DFT results

According to HISS, the Cl_O defect in a-In-Ga-Zn-O with a cation ratio of In:Ga:Zn = 3:1:1 (at an O site with original In–O bond lengths of 2.06, 2.06 and 2.17 Å, E_F at the CBM, referenced to ½Cl2 and ½O2) (remark: a learned potential made the glass; not checked against measurements; one site in one model; includes a lasting rearrangement of the glass) has a charged-state formation energy (q = -1) of 1.90 eV.